formula	space group	case	experiment	theory	remark	result
ordered CaIrGa<sub>0.5</sub>Al<sub>0.5</sub>	C2/c	-	-	DFT (r2SCAN)	-	a-axis lattice constant 8.360 angstrom; b 13.88 angstrom; c-axis length 5.917 angstrom
Bi1 Mg5 Rh6(010)	Cmmm	13.2 Å slab	-	DFT (r2SCAN)	-	E<sub>surf</sub> 1.79 J m⁻²
Ga2B3N5	Cm	-	-	hybrid DFT (HSE06)	-	theoretical widest DOS gap near the Fermi level E<sub>F</sub> 4.214 eV; theoretical energy gap between occupied and unoccupied states 4.214 eV
BaAu2GaSi	P4/nmm	(100) surface, 6.8 Å film	-	DFT (r2SCAN)	-	average nearest-neighbor distance ⟨d<sub>NN</sub>⟩ 2.680 angstrom; slab thickness d between the centres of the outermost atoms 5.165 angstrom; separation of the closest pair of atoms 2.428 angstrom
Sr4SnO6	R-3c	-	-	DFT (r2SCAN)	-	theoretical E<sub>gap</sub> 3.69 eV
Al2 In1 S8 Sr2 V1	P-42m	-	-	hybrid DFT (HSE06)	-	speed of sound (shear waves, polycrystal) 2.459 km/s; Debye temperature from elastic wave velocities 279.0 K
Ga1 Pd1 Ru2 Sc4(11-20)	R-3m	6.8 Å slab	-	WC	doubtful: it includes the strain energy of another functional's geometry	E<sub>surf</sub> 1.75 J m⁻²
HfFeCoGa	F-43m	Ge substituting for Ga, 1 in 8	-	DFT (PBEsol)	-	D(E) averaged from about 0.4 eV below to about 0.4 eV above E<sub>F</sub> 0.547 states/eV per atom
Ca1 Sn2 Te3	Immm	-	-	DFT (PBEsol)	doubtful	hole effective mass (harmonic mean over directions) 0.114 m_0
Ag1 Pd1 Y2(110)	P4/mmm	5.0 Å slab	-	HISS	-	work function 3.01 eV
NbSe2	P63/mmc	Bi substituting for Se (site 2 of 2), 1 in 32	-	WC	doubtful: it includes the strain energy of another functional's geometry	energy of substitution 1.87 eV
Mg1 Sc2 Si1 Sn1	Pmc2<sub>1</sub>	-	-	hybrid DFT (HSE06)	-	D(E) averaged from about 0.4 eV below to about 0.4 eV above E<sub>F</sub> 0.282 states/eV per atom
Ag1 Ni1 Sc2(110)	P4/mmm	4.5 Å slab	-	DFT (PBEsol)	-	E<sub>surf</sub> 1.25 J m⁻²
MoIr3	P63/mmc	-	-	DFT (PBEsol)	-	D(E) averaged from about 0.4 eV below to about 0.4 eV above E<sub>F</sub> 0.622 states/eV per atom
Pd2 Rh1 V2(001)	I4/mmm	9.4 Å slab	-	r2SCAN+D3(BJ)	-	theoretical E<sub>gap</sub> 0.00 eV
Pt9 Ti2 Zr1	P4/mmm	Ti-site Ta, 1-in-4 replacement	-	SCAN+rVV10	doubtful: it includes the strain energy of another functional's geometry	energy of substitution 1.36 eV
C1 N1 Ti1 W1	P3	-	-	rMS-RPBEl	-	D(E) averaged from about 0.4 eV below to about 0.4 eV above E<sub>F</sub> 0.337 states/eV per atom
cubic Laves phase TiCr<sub>2</sub>	-	-	a = 6.918 Å (α, C15, MgCu2 type, Cr-rich side of homogeneity range)	DFT (r2SCAN)	-	a-axis lattice constant 6.808 angstrom
Cd3Zn3SeTe5	P3m1	neutral Te vacancy (site 4 of 5), 36-atom cell, from the pure elements	-	DFT-LDA	doubtful: it includes the strain energy of another functional's geometry	defect formation energy 3.06 eV
B2 C1 Co2 Gd1	I4/mmm	-	-	DFT (PBEsol)	-	D(E) averaged from about 0.2 eV below to about 0.2 eV above E<sub>F</sub> 0.733 states/eV per atom; spin polarization near E<sub>F</sub> 15.33 %; maximum local spin moment 6.754 Bohr magnetons
Li2 N2 U1(11-20)	P-3m1	5.2 Å slab	-	DFT (r2SCAN)	-	total magnetic moment per atom 0.13 Bohr magnetons per atom
lead(II) squarate (PbC<sub>4</sub>O<sub>4</sub>)	I4<sub>1</sub>/amd	neutral interstitial O, relative to the pure elements, supercell of 36 atoms	-	r2SCAN+rVV10	-	defect formation energy 2.40 eV
Ti4VGe3	I4/mcm	-	-	SevenNet-0 (machine-learned potential)	-	E<sub>form</sub> -0.70 eV atom⁻¹
La1 Mg8 Sb6	R-3	-	-	WC	-	D(E) averaged from about 0.4 eV below to about 0.4 eV above E<sub>F</sub> 0.206 states/eV per atom